Simulation summary

monoclinic Ca2RhBi2 [C2/m] by r²SCAN+rVV10 => heat of formation -0.7 eV/atom
tetragonal CsSr2Cr2F11 [I4/mmm] by r²SCAN+U => elastic shear modulus 16.3 GPa, E 44.0 GPa, transverse contraction ratio 0.35, theoretical density 4.08 g/cm3, K 45.4 GPa, universal anisotropy factor AU 0.84
trigonal Mn2Se3S [P-3m1] by r²SCAN+rVV10 => logarithmic volume derivative of the magnetic moment 0.08, K 27.8 GPa
tetragonal BaRhSiN [P4/nmm] by r2SCAN meta-GGA => elastic shear modulus 46.5 GPa, E 122 GPa, transverse contraction ratio 0.31, theoretical density 6.36 g/cm3, K 107 GPa, universal anisotropy factor AU 0.38
orthorhombic La4Au3Ga [Pmm2] by r2SCAN meta-GGA => g(EF) 0.85 per eV per atom
Sc4In [I4/m] by r2SCAN meta-GGA => volume-normalized absorption cross section of a small nanosphere in water (400–700 nm) 22 μm²/μm³, volume-normalized absorption cross section of a small nanosphere in water (700–1350 nm) 5.2 μm²/μm³
orthorhombic Rb2CuMoSe4 [Fddd] by r²SCAN+rVV10 => heat of formation -0.9 eV/atom
orthorhombic C18H16N2O2 [Pnc2] by r²SCAN+rVV10 => average Bader volume per C atom 9.1 Å3, average Bader volume per H atom 6.5 Å3, average Bader volume per O atom 18.5 Å3, average Bader volume per N atom 11.5 Å3
Sc2Ni3PtGa2 [P3m1] by r2SCAN meta-GGA => stiffness matrix element C11 213 GPa, stiffness matrix element C12 125 GPa, stiffness matrix element C13 98.6 GPa, stiffness matrix element C33 196 GPa, stiffness matrix element C44 48.0 GPa, stiffness matrix element C14 7.0 GPa
monoclinic ZrTi3Rh6 [P2_1/m] by r2SCAN meta-GGA => minimum titanium–rhodium bond distance d_min 2.47 Å, minimum zirconium–rhodium bond distance d_min 2.72 Å
monoclinic CeCrF5 [C2/c] by r²SCAN+U => heat of formation -3.6 eV/atom
rhombohedral Y2IrTe [R3m] by r²SCAN+rVV10 => minimum yttrium–iridium bond distance d_min 2.79 Å, minimum yttrium–tellurium bond distance d_min 3.16 Å
tetragonal CrHfNbO6 [P4_2nm] by r²SCAN+U => absolute value of the nuclear quadrupole coupling constant of hafnium 1283 MHz, max. NQR freq. (Hf) 269 MHz, EFG tensor eigenvalue Vzz for Nb -5.29 ×10²¹ V/m², Nb-site field-gradient asymmetry parameter 0.80, absolute value of the nuclear quadrupole coupling constant of niobium 40.9 MHz, max. NQR freq. (Nb) 6.46 MHz
BaMg6In4 [P-6m2] by r2SCAN meta-GGA => minimum magnesium–indium bond distance d_min 2.90 Å, minimum barium–indium bond distance d_min 3.76 Å
orthorhombic Ba4Nb14O23 [Cmmm] by r2SCAN meta-GGA => average Bader volume per Ba atom 22.0 Å3, average Bader volume per Nb atom 12.1 Å3, average Bader volume per O atom 12.3 Å3
rock-salt CsH [Fm-3m] by r²SCAN+rVV10 shifted to the HSE06 gap => zero-frequency electronic refractive index 1.70, high-frequency dielectric constant ε∞ 2.90, refractive index at 589 nm 1.76, Abbe number (νd) 14, photon energy at which the direct absorption coefficient reaches 1 μm⁻¹ 3.22 eV, calculated absorption onset energy minus bandgap 0.00 eV; vs experiment: refractive index = 1.28 (at 589 nm)